Calculated properties

GaAs(001) covered by Ta₂Ni by r²SCAN with HSE06 band edges (remark: this method failed its lab check) => n-type Schottky barrier height 0.65 eV, p-type Schottky barrier height 0.57 eV
Pm-3n Nb3Te(110) on R-3m RbErO2(10-14) by r²SCAN+rVV10 with HSE06 band edges (remark: this method failed a lab check: a barrier's change between two metals on one substrate; 4f levels left out) => n-type Schottky barrier height 0.47 eV, p-type Schottky barrier height 4.62 eV